Computed values

When Cu4 Ga2 Zn3 (P4/mmm) is calculated with r²SCAN, the heat of formation is -0.1 eV/atom. We ran rev-vdW-DF2 on La5S4Br (R-3m) and found that its density ρ is 5.85 g/cm³, its decomposition energy ΔE_d (compound minus competing phases) is 14 meV/atom and its N(E_F) is 0.55 per eV per atom. We ran r²SCAN on a Fe14 Si1 Ti1(010) slab (Cmmm) and found that its E_surf is 2.4 J m⁻². We ran HSE06 on Ca1 Ga2 H2 (P-3m1) and found that its theoretical energy band gap is 0.0 eV.